Simulation summary

tetragonal MnFeCo3Pd3 (No. 99), -0.8% isotropic strain within the (001) plane by RPBE → average DOS within approximately ±0.2 eV of the Fermi level 0.957 states/eV per atom, degree of spin polarisation around EF -63.20 %, largest on-site spin moment 3.735 μ_B
trigonal WTiSSe3 (No. 156) by GFN1-xTB (tight binding) → average DOS within approximately ±0.2 eV of the Fermi level 0.263 states/eV per atom, shear modulus (VRH average) 16.52 GPa, VRH Young's modulus 44.86 GPa, elastic modulus C11 132.3 GPa, elastic modulus C12 34.65 GPa, elastic modulus C13 19.97 GPa
trigonal AuBNI (No. 156) by AM05 → average DOS within approximately ±0.2 eV of the Fermi level 0.240 states/eV per atom, mean carrier speed at the Fermi energy 2.286 10⁵ m/s
tetragonal Cs2AuBiI6 (No. 123) by GGA-PBEsol (remark: doubtful) → average DOS within approximately ±0.2 eV of the Fermi level 0.164 states/eV per atom
NiAs-type PtSb (P63/mmc) by PBEsol+SOC → average DOS within approximately ±0.2 eV of the Fermi level 0.476 states/eV per atom, mean carrier speed at the Fermi energy 7.155 10⁵ m/s
rhombohedral YSnPBr (No. 160) by rVV10 → average DOS within approximately ±0.2 eV of the Fermi level 0.717 states/eV per atom, mean carrier speed at the Fermi energy 2.943 10⁵ m/s
CaPb2 (P63/mmc), -1% biaxial strain in the (0001) plane by r²SCAN → average DOS within approximately ±0.2 eV of the Fermi level 0.394 states/eV per atom, total energy per atom referenced to zero strain 2.201 meV atom⁻¹, mean biaxial stress (tension positive) -1.116 GPa
NiAs-type manganese monotelluride, under biaxial strain of -3% in the (0001) plane, other dimensions fixed by LDA (remark: doubtful) → average DOS within approximately ±0.2 eV of the Fermi level 0.324 states/eV per atom
trigonal In2GaAs2Sb (No. 164), under biaxial strain of -2.4% in the (0001) plane, other dimensions fixed by WC → average DOS within approximately ±0.2 eV of the Fermi level 0.463 states/eV per atom
orthorhombic Hf3ZrN4 (No. 44), +1% axial strain in the [010] direction by r²SCAN → average DOS within approximately ±0.2 eV of the Fermi level 0.244 states/eV per atom, total energy per atom referenced to zero strain 1.859 meV atom⁻¹, stress along the uniaxial loading direction (positive for tension) 5.220 GPa
hexagonal nickel monosilicide (No. 194), starting prototype: NiAs by TPSS → average DOS within approximately ±0.2 eV of the Fermi level 0.446 states/eV per atom, mean carrier speed at the Fermi energy 6.965 10⁵ m/s
rhombohedral MoSiC2 (No. 160) by GGA-PBEsol → average DOS within approximately ±0.2 eV of the Fermi level 0.398 states/eV per atom, mean carrier speed at the Fermi energy 3.142 10⁵ m/s, direction-averaged Drude plasma frequency 3.130 eV, in-plane Drude plasma frequency 3.455 eV, bare c-axis plasma frequency ωp,c 2.350 eV, ρ × λ (directional average) 18.88 10⁻¹⁶ Ω m²